DFT results

r2SCAN meta-GGA gives orthorhombic Mg₃CdS₄ (Pmn2₁, No. 31) a net spin moment of 0.0 μ_B/atom.

r2SCAN meta-GGA predicts that GdPd2Ga (Pnma) (remark: the magnetic order is undecided) has a net spin moment of 1.8 μ_B/atom.